First-principles data

r2SCAN run on 211 MAX phase AlV2C, spin-orbit: if heavy finished: phonon-limited resistivity at 300 K along the most conductive direction (r2SCAN, with any spin-orbit correction) = 13.79 μΩ·cm, resistivity anisotropy ρ_max/ρ_min (r2SCAN, with any spin-orbit correction) = 4.44, electrical resistivity due to phonon scattering at 77 K in the Ziman approximation, using r2SCAN with any correction for spin-orbit interaction = 1.08 μΩ·cm, d ln ρe-ph/dT at T = 300 K (r2SCAN, SOC-corrected where applicable) = 0.458 % per K, Drude relaxation time at 300 K (r2SCAN, with any spin-orbit correction) = 15.6 fs, r2SCAN plasma energy including any spin-orbit correction = 4.11 eV
r2SCAN run on Al4NiNaAs2 (No. 166), spin-orbit: if heavy finished: phonon-limited resistivity at 300 K along the most conductive direction (r2SCAN, with any spin-orbit correction) = 14.65 μΩ·cm, resistivity anisotropy ρ_max/ρ_min (r2SCAN, with any spin-orbit correction) = 41.42, electrical resistivity due to phonon scattering at 77 K in the Ziman approximation, using r2SCAN with any correction for spin-orbit interaction = 2.00 μΩ·cm, d ln ρe-ph/dT at T = 300 K (r2SCAN, SOC-corrected where applicable) = 0.409 % per K, Drude relaxation time at 300 K (r2SCAN, with any spin-orbit correction) = 23.9 fs, r2SCAN plasma energy including any spin-orbit correction = 3.07 eV
r2SCAN run on Sc5Si6 (No. 65) finished: phonon-limited resistivity at 300 K along the most conductive direction (r2SCAN, with any spin-orbit correction) = 12.69 μΩ·cm
r2SCAN run on In4AsSe (No. 164), spin-orbit: if heavy finished: phonon-limited resistivity at 300 K along the most conductive direction (r2SCAN, with any spin-orbit correction) = 23.05 μΩ·cm, resistivity anisotropy ρ_max/ρ_min (r2SCAN, with any spin-orbit correction) = 1.67, electrical resistivity due to phonon scattering at 77 K in the Ziman approximation, using r2SCAN with any correction for spin-orbit interaction = 5.46 μΩ·cm, d ln ρe-ph/dT at T = 300 K (r2SCAN, SOC-corrected where applicable) = 0.345 % per K, τ_Drude(300 K) = 8.7 fs, ħω_p (r²SCAN) = 4.59 eV
r2SCAN run on GaZn2Nb (No. 123), spin-orbit: if heavy finished: phonon-limited resistivity at 300 K along the most conductive direction (r2SCAN, with any spin-orbit correction) = 6.87 μΩ·cm, resistivity anisotropy ρ_max/ρ_min (r2SCAN, with any spin-orbit correction) = 1.10, electrical resistivity due to phonon scattering at 77 K in the Ziman approximation, using r2SCAN with any correction for spin-orbit interaction = 0.88 μΩ·cm, d ln ρe-ph/dT at T = 300 K (r2SCAN, SOC-corrected where applicable) = 0.374 % per K, Drude relaxation time at 300 K (r2SCAN, with any spin-orbit correction) = 27.5 fs, r2SCAN plasma energy including any spin-orbit correction = 5.01 eV
r2SCAN run on Al5Zn3La2 (No. 99), spin-orbit: if heavy finished: phonon-limited resistivity at 300 K along the most conductive direction (r2SCAN, with any spin-orbit correction) = 17.96 μΩ·cm, resistivity anisotropy ρ_max/ρ_min (r2SCAN, with any spin-orbit correction) = 2.87, electrical resistivity due to phonon scattering at 77 K in the Ziman approximation, using r2SCAN with any correction for spin-orbit interaction = 3.34 μΩ·cm, d ln ρe-ph/dT at T = 300 K (r2SCAN, SOC-corrected where applicable) = 0.371 % per K, Drude relaxation time at 300 K (r2SCAN, with any spin-orbit correction) = 16.8 fs, r2SCAN plasma energy including any spin-orbit correction = 3.56 eV
r2SCAN run on LiPdBe4 (F-43m), spin-orbit: if heavy finished: phonon-limited resistivity at 300 K along the most conductive direction (r2SCAN, with any spin-orbit correction) = 12.30 μΩ·cm, resistivity anisotropy ρ_max/ρ_min (r2SCAN, with any spin-orbit correction) = 1.00, electrical resistivity due to phonon scattering at 77 K in the Ziman approximation, using r2SCAN with any correction for spin-orbit interaction = 0.70 μΩ·cm, temperature coefficient of the phonon-limited resistivity at 300 K = 0.501 % per K, Drude relaxation time at 300 K (r2SCAN, with any spin-orbit correction) = 11.5 fs, r2SCAN plasma energy including any spin-orbit correction = 5.88 eV
r2SCAN run on Zr3B4Se (No. 187), spin-orbit: if heavy finished: phonon-limited resistivity at 300 K along the most conductive direction (r2SCAN, with any spin-orbit correction) = 10.48 μΩ·cm, resistivity anisotropy ρ_max/ρ_min (r2SCAN, with any spin-orbit correction) = 1.58, electrical resistivity due to phonon scattering at 77 K in the Ziman approximation, using r2SCAN with any correction for spin-orbit interaction = 0.85 μΩ·cm, d ln ρe-ph/dT at T = 300 K (r2SCAN, SOC-corrected where applicable) = 0.460 % per K, τ_Drude(300 K) = 38.5 fs, ħω_p (r²SCAN) = 3.26 eV
r2SCAN run on Ti3B4C (No. 194), spin-orbit: if heavy finished: phonon-limited resistivity at 300 K along the most conductive direction (r2SCAN, with any spin-orbit correction) = 7.94 μΩ·cm, resistivity anisotropy ρ_max/ρ_min (r2SCAN, with any spin-orbit correction) = 1.03, electrical resistivity due to phonon scattering at 77 K in the Ziman approximation, using r2SCAN with any correction for spin-orbit interaction = 0.22 μΩ·cm, d ln ρe-ph/dT at T = 300 K (r2SCAN, SOC-corrected where applicable) = 0.549 % per K, Drude relaxation time at 300 K (r2SCAN, with any spin-orbit correction) = 49.7 fs, r2SCAN plasma energy including any spin-orbit correction = 3.49 eV
r2SCAN run on Ni2CaSi2 (No. 139), spin-orbit: if heavy finished: phonon-limited resistivity at 300 K along the most conductive direction (r2SCAN, with any spin-orbit correction) = 12.32 μΩ·cm, resistivity anisotropy ρ_max/ρ_min (r2SCAN, with any spin-orbit correction) = 1.10, electrical resistivity due to phonon scattering at 77 K in the Ziman approximation, using r2SCAN with any correction for spin-orbit interaction = 1.73 μΩ·cm, d ln ρe-ph/dT at T = 300 K (r2SCAN, SOC-corrected where applicable) = 0.382 % per K, Drude relaxation time at 300 K (r2SCAN, with any spin-orbit correction) = 12.3 fs, r2SCAN plasma energy including any spin-orbit correction = 5.51 eV
r2SCAN run on Ag3Mg (No. 59), spin-orbit: if heavy finished: phonon-limited resistivity at 300 K along the most conductive direction (r2SCAN, with any spin-orbit correction) = 2.87 μΩ·cm, resistivity anisotropy ρ_max/ρ_min (r2SCAN, with any spin-orbit correction) = 1.32, electrical resistivity due to phonon scattering at 77 K in the Ziman approximation, using r2SCAN with any correction for spin-orbit interaction = 0.64 μΩ·cm, d ln ρe-ph/dT at T = 300 K (r2SCAN, SOC-corrected where applicable) = 0.352 % per K, τ_Drude(300 K) = 22.1 fs, ħω_p (r²SCAN) = 8.05 eV
r2SCAN run on Mg2BC (No. 194), spin-orbit: if heavy finished: phonon-limited resistivity at 300 K along the most conductive direction (r2SCAN, with any spin-orbit correction) = 8.85 μΩ·cm, resistivity anisotropy ρ_max/ρ_min (r2SCAN, with any spin-orbit correction) = 1.51, electrical resistivity due to phonon scattering at 77 K in the Ziman approximation, using r2SCAN with any correction for spin-orbit interaction = 0.93 μΩ·cm, d ln ρe-ph/dT at T = 300 K (r2SCAN, SOC-corrected where applicable) = 0.456 % per K, Drude relaxation time at 300 K (r2SCAN, with any spin-orbit correction) = 7.5 fs, r2SCAN plasma energy including any spin-orbit correction = 8.11 eV
r2SCAN run on Ag4MgBa (No. 65), spin-orbit: if heavy finished: phonon-limited resistivity at 300 K along the most conductive direction (r2SCAN, with any spin-orbit correction) = 9.26 μΩ·cm, resistivity anisotropy ρ_max/ρ_min (r2SCAN, with any spin-orbit correction) = 3.36, electrical resistivity due to phonon scattering at 77 K in the Ziman approximation, using r2SCAN with any correction for spin-orbit interaction = 3.57 μΩ·cm, d ln ρe-ph/dT at T = 300 K (r2SCAN, SOC-corrected where applicable) = 0.344 % per K, Drude relaxation time at 300 K (r2SCAN, with any spin-orbit correction) = 10.6 fs, r2SCAN plasma energy including any spin-orbit correction = 5.25 eV
r2SCAN run on Mg2NiZnGe2 (P-4m2), spin-orbit: if heavy finished: phonon-limited resistivity at 300 K along the most conductive direction (r2SCAN, with any spin-orbit correction) = 10.94 μΩ·cm, resistivity anisotropy ρ_max/ρ_min (r2SCAN, with any spin-orbit correction) = 1.82, electrical resistivity due to phonon scattering at 77 K in the Ziman approximation, using r2SCAN with any correction for spin-orbit interaction = 2.04 μΩ·cm, d ln ρe-ph/dT at T = 300 K (r2SCAN, SOC-corrected where applicable) = 0.362 % per K, Drude relaxation time at 300 K (r2SCAN, with any spin-orbit correction) = 14.6 fs, r2SCAN plasma energy including any spin-orbit correction = 5.11 eV
r2SCAN run on NiCo2S4 (Fd-3m), spin-orbit: if heavy finished: phonon-limited resistivity at 300 K along the most conductive direction (r2SCAN, with any spin-orbit correction) = 45.31 μΩ·cm, resistivity anisotropy ρ_max/ρ_min (r2SCAN, with any spin-orbit correction) = 1.00, electrical resistivity due to phonon scattering at 77 K in the Ziman approximation, using r2SCAN with any correction for spin-orbit interaction = 4.18 μΩ·cm, d ln ρe-ph/dT at T = 300 K (r2SCAN, SOC-corrected where applicable) = 0.408 % per K, τ_Drude(300 K) = 14.3 fs, ħω_p (r²SCAN) = 2.74 eV
r2SCAN run on Sc2AsSe (P4/mmm), spin-orbit: if heavy finished: phonon-limited resistivity at 300 K along the most conductive direction (r2SCAN, with any spin-orbit correction) = 18.74 μΩ·cm, resistivity anisotropy ρ_max/ρ_min (r2SCAN, with any spin-orbit correction) = 1.13, electrical resistivity due to phonon scattering at 77 K in the Ziman approximation, using r2SCAN with any correction for spin-orbit interaction = 2.51 μΩ·cm, d ln ρe-ph/dT at T = 300 K (r2SCAN, SOC-corrected where applicable) = 0.373 % per K, Drude relaxation time at 300 K (r2SCAN, with any spin-orbit correction) = 11.1 fs, r2SCAN plasma energy including any spin-orbit correction = 4.67 eV
r2SCAN run on LiRh2As (Fm-3m), spin-orbit: if heavy finished: phonon-limited resistivity at 300 K along the most conductive direction (r2SCAN, with any spin-orbit correction) = 16.88 μΩ·cm, resistivity anisotropy ρ_max/ρ_min (r2SCAN, with any spin-orbit correction) = 1.00, electrical resistivity due to phonon scattering at 77 K in the Ziman approximation, using r2SCAN with any correction for spin-orbit interaction = 2.74 μΩ·cm, d ln ρe-ph/dT at T = 300 K (r2SCAN, SOC-corrected where applicable) = 0.361 % per K, Drude relaxation time at 300 K (r2SCAN, with any spin-orbit correction) = 18.1 fs, r2SCAN plasma energy including any spin-orbit correction = 4.00 eV
r2SCAN run on Zr7N8 (No. 225), spin-orbit: if heavy finished: phonon-limited resistivity at 300 K along the most conductive direction (r2SCAN, with any spin-orbit correction) = 19.62 μΩ·cm, resistivity anisotropy ρ_max/ρ_min (r2SCAN, with any spin-orbit correction) = 1.00, electrical resistivity due to phonon scattering at 77 K in the Ziman approximation, using r2SCAN with any correction for spin-orbit interaction = 1.54 μΩ·cm, d ln ρe-ph/dT at T = 300 K (r2SCAN, SOC-corrected where applicable) = 0.448 % per K, Drude relaxation time at 300 K (r2SCAN, with any spin-orbit correction) = 7.1 fs, r2SCAN plasma energy including any spin-orbit correction = 5.92 eV
r2SCAN run on GaNb3C (No. 63) finished: phonon-limited resistivity at 300 K along the most conductive direction (r2SCAN, with any spin-orbit correction) = 37.62 μΩ·cm
r2SCAN run on Sc3P2S (No. 164), spin-orbit: if heavy finished: phonon-limited resistivity at 300 K along the most conductive direction (r2SCAN, with any spin-orbit correction) = 13.15 μΩ·cm, resistivity anisotropy ρ_max/ρ_min (r2SCAN, with any spin-orbit correction) = 1.56, electrical resistivity due to phonon scattering at 77 K in the Ziman approximation, using r2SCAN with any correction for spin-orbit interaction = 1.21 μΩ·cm, d ln ρe-ph/dT at T = 300 K (r2SCAN, SOC-corrected where applicable) = 0.407 % per K, Drude relaxation time at 300 K (r2SCAN, with any spin-orbit correction) = 19.7 fs, ħω_p (r²SCAN) = 4.07 eV
r2SCAN run on Sc3NiC4 (Immm), spin-orbit: if heavy finished: phonon-limited resistivity at 300 K along the most conductive direction (r2SCAN, with any spin-orbit correction) = 21.55 μΩ·cm, resistivity anisotropy ρ_max/ρ_min (r2SCAN, with any spin-orbit correction) = 4.22, electrical resistivity due to phonon scattering at 77 K in the Ziman approximation, using r2SCAN with any correction for spin-orbit interaction = 1.57 μΩ·cm, d ln ρe-ph/dT at T = 300 K (r2SCAN, SOC-corrected where applicable) = 0.484 % per K, Drude relaxation time at 300 K (r2SCAN, with any spin-orbit correction) = 20.4 fs, r2SCAN plasma energy including any spin-orbit correction = 2.63 eV
r2SCAN run on Sc3CS2 (P-3m1), spin-orbit: if heavy finished: phonon-limited resistivity at 300 K along the most conductive direction (r2SCAN, with any spin-orbit correction) = 21.55 μΩ·cm, resistivity anisotropy ρ_max/ρ_min (r2SCAN, with any spin-orbit correction) = 1.12, electrical resistivity due to phonon scattering at 77 K in the Ziman approximation, using r2SCAN with any correction for spin-orbit interaction = 2.03 μΩ·cm, d ln ρe-ph/dT at T = 300 K (r2SCAN, SOC-corrected where applicable) = 0.409 % per K, Drude relaxation time at 300 K (r2SCAN, with any spin-orbit correction) = 12.2 fs, ħω_p (r²SCAN) = 4.24 eV
r2SCAN run on Zr3Zn4Al5 (Pmmm), spin-orbit: if heavy finished: phonon-limited resistivity at 300 K along the most conductive direction (r2SCAN, with any spin-orbit correction) = 8.14 μΩ·cm, resistivity anisotropy ρ_max/ρ_min (r2SCAN, with any spin-orbit correction) = 1.18, Ziman resistivity ρe-ph at T = 77 K = 1.03 μΩ·cm, d ln ρe-ph/dT at T = 300 K (r2SCAN, SOC-corrected where applicable) = 0.384 % per K, Drude relaxation time at 300 K (r2SCAN, with any spin-orbit correction) = 20.0 fs, r2SCAN plasma energy including any spin-orbit correction = 5.22 eV
r2SCAN run on CuRh5Y6 (No. 65) finished: phonon-limited resistivity at 300 K along the most conductive direction (r2SCAN, with any spin-orbit correction) = 12.92 μΩ·cm